First-principles data

1. trigonal ZnAl2 in P-3m1, no. 164: r2SCAN atomic volume 15.5 Å³ per atom